First-principles data

Q: What does r2SCAN+rVV10 give for the band of the wag of H bonded to two Si (one mode per cell) at the reacting site after the step Si2H5* → SiH* + SiH4(g) (at two bonded surface atoms (Si-Si2H5 and Si-H)) on otherwise hydrogen-covered silicon (110) face (1.3 nm² cell) (remark: not checked against measurements; the product may have lower forms)?
A: The IR band intensity per simulation cell (electric field along the surface normal) is 0.1 km/mol.

Q: What does harmonic transition-state theory on RPBE//rev-vdW-DF2 give for Rh(acac)3* ⟶ Rh(CH3C(O)CHC(CH2)O)(acac)2* + H* over Rh(211) at a precoverage of 11.2 B nm⁻² (1.78 nm² cell, acac: acetylacetonate) (remark: may be too fast, as any rise to the separated fragments isn't counted)?
A: The log10 of the probability of reaction per surface impingement from the gas at 300 °C is -22.9.